According to HSE06, a niobium atom occupying a bismuth lattice site in Bi2O2Te (space group I4/mmm) (1/10 substitution) has a DOS near EF (about ±0.4 eV) of 0.210 states/eV per atom. According to r2SCAN, Ba2LaO3 (space group C2/m) has a DOS near EF (about ±0.4 eV) of 0.268 states/eV per atom. According to BLYP, a vanadium atom occupying a titanium lattice site in δ′-Ti2N (space group I41/amd) (V doping level: 12.5%) has a DOS near EF (about ±0.4 eV) of 0.561 states/eV per atom. According to r2SCAN+rVV10, a neutral Si vacancy in Hf2NiSi2 (space group P4/mbm) (30-atom cell) has a DOS near EF (about ±0.4 eV) of 0.390 states/eV per atom. At the PBEsol level, ZrRuNiIn (space group F-43m) shows a DOS near EF (about ±0.4 eV) of 0.664 states/eV per atom. According to r2SCAN, a cadmium atom occupying a zinc lattice site (site 1 of 3) in Sr2Pt3Zn4In (space group C222) (1/12 substitution) has a DOS near EF (about ±0.4 eV) of 0.379 states/eV per atom. At the rev-vdW-DF2 level, L12 VCo3 shows a DOS near EF (about ±0.4 eV) of 1.011 states/eV per atom. At the PBEsol level, Mn substituting for Co (next to 8 Co and 4 Cu) in Co5NiCu2 (space group Pmm2) (1 in 20) shows a DOS near EF (about ±0.4 eV) of 1.116 states/eV per atom, a spin polarization P close to the Fermi level of -58.10 %, a total spin moment ms of the cell of 35.44 μB and a largest local magnetic moment (spin contribution) of 2.760 μB. According to r2SCAN+SOC, a cadmium atom occupying an aluminum lattice site (4-fold site) in LaAl (space group Cmcm) (Cd doping level: 25%) has a DOS near EF (about ±0.4 eV) of 0.641 states/eV per atom. At the MS1 level, Sr2MgCu3As4 (space group P-4m2) shows a DOS near EF (about ±0.4 eV) of 0.158 states/eV per atom. According to AM05, an oxygen atom occupying a nitrogen lattice site in HfTiN (space group P3m1) (1/9 substitution) has a DOS near EF (about ±0.4 eV) of 0.751 states/eV per atom. At the r2SCAN level, a copper atom occupying a gallium lattice site (4-fold site) in Ca2ZnGa3Al4 (space group P-4m2) (1/12 substitution) (remark: doubtful) shows a DOS near EF (about ±0.4 eV) of 0.214 states/eV per atom. At the vdW-DF3-opt1 level, InAlPSb (space group P3m1) shows a DOS near EF (about ±0.4 eV) of 0.108 states/eV per atom. According to HSE06, a neutral phosphorus-site vacancy in La2PTe (space group R-3m) (28 atoms per supercell) has a DOS near EF (about ±0.4 eV) of 0.372 states/eV per atom. At the PBEsol level, neutral interstitial boron in Sr2CaCu2 (space group P4/mbm) (30 atoms per supercell) shows a DOS near EF (about ±0.4 eV) of 0.666 states/eV per atom. According to PBEsol, Cr2MoCo5 (space group Cmmm) has a DOS near EF (about ±0.4 eV) of 1.312 states/eV per atom, a Hill shear modulus of 137.0 GPa, an isotropic Young's modulus in the Voigt–Reuss–Hill (VRH) scheme of 354.3 GPa, a highest zone-center phonon frequency of the computed cell of 291.0 1/cm, a polycrystalline Poisson's ratio ν (Hill average) of 0.293 and a longitudinal acoustic velocity (polycrystalline average) of 7.037 km/s. According to PBEsol, a neutral iron-site vacancy in MgFe3C (space group Pm-3m) (35 atoms per supercell) has a DOS near EF (about ±0.4 eV) of 0.882 states/eV per atom, a spin polarization P close to the Fermi level of -50.65 %, a total spin moment ms of the cell of 26.66 μB and a largest local magnetic moment (spin contribution) of 1.563 μB. According to r2SCAN, Sc4InN3 (space group P63/mmc) has a DOS near EF (about ±0.4 eV) of 0.248 states/eV per atom. According to LDA, a gallium atom occupying a tin lattice site (site 6 of 7) in Sn7Ge2Si5 (space group Imm2) (1/14 substitution) has a DOS near EF (about ±0.4 eV) of 0.143 states/eV per atom. At the r2SCAN+rVV10 level, a tungsten atom occupying an indium lattice site in Cu3Au-type Ni3In (1/8 substitution) shows a DOS near EF (about ±0.4 eV) of 0.708 states/eV per atom, a spin polarization P close to the Fermi level of -37.87 %, a total spin moment ms of the cell of 4.396 μB and a largest local magnetic moment (spin contribution) of 0.232 μB. According to HSE06, neutral antisite zinc on the niobium sublattice (site 2 of 5) in Nb14WZn (space group P4/mmm) (32 atoms per supercell) has a DOS near EF (about ±0.4 eV) of 0.818 states/eV per atom. At the HLE17 level, neutral antisite gold on the lanthanum sublattice in La2Pd3AuGa4 (space group P-4m2) (30 atoms per supercell) shows a DOS near EF (about ±0.4 eV) of 1.124 states/eV per atom. According to GAM, a calcium atom occupying a barium lattice site in Ba2PdCuAl6 (space group R-3m) (1/8 substitution) has a DOS near EF (about ±0.4 eV) of 0.321 states/eV per atom. At the r2SCAN level, a manganese atom occupying a tin lattice site in D019 Ti3Sn (Mn doping level: 16.7%) (remark: doubtful: the cells may be in different spin or electronic states, so their differences needn't come from the stated change) shows a DOS near EF (about ±0.4 eV) of 0.951 states/eV per atom.